compound & symmetry & system & functional & result & measured \\
\hline
KNbO3 (potassium niobium oxide) & No. 99 & -2.25% strain applied along the [110] axis & r²SCAN+D3(BJ)-ATM & lowest zone-center optical phonon frequency (negative if imaginary) -26.08 cm-1; average electronic part of the relative permittivity 5.015; long-wavelength refractive index n_∞ averaged over polarisation directions 2.239 & unstrained KNbO3 (Amm2): electronic permittivity = 4.69, refractive index = 2.3 \\
BiSeBr (bismuth selenobromide) & No. 62 & constrained to the BiSBr lattice & r²SCAN+D3(BJ) & lowest zone-center optical phonon frequency (negative if imaginary) 27.81 cm-1 & - \\
marcasite-type osmium diphosphide & No. 58 & - & DFT (PBEsol) & lowest zone-center optical phonon frequency (negative if imaginary) 155.3 cm-1 & - \\
CaF2 (calcium fluoride) & No. 26 & - & DFT (PBE) & lowest zone-center optical phonon frequency (negative if imaginary) 92.40 cm-1; average electronic part of the relative permittivity 2.240 & CaF2 (fluorite, Fm-3m): electronic permittivity = 2.06 (at optical frequencies) \\
zinc-blende ZnS & No. 216 & (001)-plane biaxial strain: +1.6% & DFT (PBEsol) & lowest zone-center optical phonon frequency (negative if imaginary) 271.4 cm-1; average electronic part of the relative permittivity 6.080; long-wavelength refractive index n_∞ averaged over polarisation directions 2.466 & unstrained ZnS (sphalerite, F-43m): electronic permittivity = 5.2, refractive index = 2.37 (at 589 nm) \\
AlIn2LuO6 & No. 146 & - & DFT (PBEsol) & lowest zone-center optical phonon frequency (negative if imaginary) 130.5 cm-1 & - \\
hcp lutetium & - & - & r2SCAN meta-GGA & lowest zone-center optical phonon frequency (negative if imaginary) 67.80 cm-1 & - \\
rhombohedral molybdenum(IV) sulfide & - & - & DFT-LDA & lowest zone-center optical phonon frequency (negative if imaginary) 292.4 cm-1 & - \\